First-principles data

With r2SCAN+rVV10, we obtain for Ti8Fe2ZnCd [I4/mmm] a density of states within about 0.4 eV of the Fermi level of 0.698 states/eV per atom. Calculations on CdPbSb2 [I-42d] with DFT-r2SCAN yield a density of states within about 0.4 eV of the Fermi level of 0.146 states/eV per atom and a highest zone-centre vibration of the computed cell of 157.7 cm⁻¹. Calculations on Pt2PdAl [Fmmm] with r2SCAN+SOC yield a density of states within about 0.4 eV of the Fermi level of 0.539 states/eV per atom. With DFT-HSE06, we obtain for Ga4Al3N5As2 [Cm] a density of states within about 0.4 eV of the Fermi level of 0.051 states/eV per atom. Calculations on HfZrPd4 [Cmmm] with TM yield a density of states within about 0.4 eV of the Fermi level of 0.560 states/eV per atom. Calculations on Ti2MoRuN2 [Imm2] with DFT-PBEsol (remark: doubtful: it relaxed to a cell whose proportions differ from the given one's by over 8%) yield a density of states within about 0.4 eV of the Fermi level of 0.604 states/eV per atom. Calculations on GeSi11C2 [R3m] (under uniaxial strain of -2.4% in the [0001] direction, other dimensions fixed) with OFR2 yield a density of states within about 0.4 eV of the Fermi level of 0.089 states/eV per atom. With rev-vdW-DF2, we obtain for V3CrMo [Cmcm] a density of states within about 0.4 eV of the Fermi level of 1.151 states/eV per atom. With MS1, we obtain for HfMoSi4C6 [Pmm2] a density of states within about 0.4 eV of the Fermi level of 0.179 states/eV per atom. Calculations on AlB2-type ScB2 [P6/mmm] with HISS yield a density of states within about 0.4 eV of the Fermi level of 0.205 states/eV per atom. With DFT-r2SCAN, we obtain for BaZnCu2 [C2/m] (remark: doubtful) a density of states within about 0.4 eV of the Fermi level of 0.504 states/eV per atom. Calculations on V3Cr2W7 [Immm] (+3.6% (100) biaxial strain, out-of-plane dimension fixed) with DFT-r2SCAN yield a density of states within about 0.4 eV of the Fermi level of 0.552 states/eV per atom, an energy relative to the unstrained cell of 67.98 meV/atom and a mean in-plane stress, positive in tension of 19.22 GPa. Calculations on Y3Au2Zn [P4/mmm] with DFT-HSE06 yield a density of states within about 0.4 eV of the Fermi level of 0.513 states/eV per atom. Calculations on Ba2NiGe [Cm] with HSEsol yield a density of states within about 0.4 eV of the Fermi level of 0.514 states/eV per atom. With r2SCAN+D3(BJ), we obtain for SnMo3S2Se6 [P3m1] a density of states within about 0.4 eV of the Fermi level of 0.167 states/eV per atom. Calculations on Zr5MoN6 [P-6m2] with MS-PBEl yield a density of states within about 0.4 eV of the Fermi level of 0.414 states/eV per atom. Calculations on Re2SSe3 [P-3m1] with rVV10 yield a density of states within about 0.4 eV of the Fermi level of 0.698 states/eV per atom, a shear modulus (Hill average) of 21.84 GPa, a Young's modulus (Hill average) of 56.93 GPa, an elastic constant C11 of 141.8 GPa, an elastic constant C12 of 3.82 GPa and an elastic constant C13 of 31.79 GPa. With rMS-RPBEl, we obtain for Ta2C [Fd-3m] a density of states within about 0.4 eV of the Fermi level of 0.653 states/eV per atom. Calculations on Ni4MgIn5Sn2 [P-42m] with SOGGA yield a density of states within about 0.4 eV of the Fermi level of 0.433 states/eV per atom and an energy of mixing from Ni4Mg3In5 and Ni4In5Sn3 in the P-43m structure of -4.449 meV/atom. Calculations on MgHfZrPd [P4mm] with DFT (LDA) yield a density of states within about 0.4 eV of the Fermi level of 0.616 states/eV per atom. Calculations on RbTaF3 [Pm-3m] with DFT-HSE06 (remark: doubtful: a missing or small moment may come from starting with too little spin, or none) yield a density of states within about 0.4 eV of the Fermi level of 0.796 states/eV per atom. With MVS, we obtain for Gd3Pd2Rh4In3 [Imm2] a density of states within about 0.4 eV of the Fermi level of 0.542 states/eV per atom, a spin polarisation near the Fermi level of 6.01 % and a largest spin moment on one atom of 6.848 μB. With r2SCAN+rVV10, we obtain for Pd2SeS3 [P-3m1] a density of states within about 0.4 eV of the Fermi level of 0.320 states/eV per atom. With DFT-r2SCAN, we obtain for HfSSe [P3m1] (keeping the MoSSe lattice) a density of states within about 0.4 eV of the Fermi level of 0.374 states/eV per atom.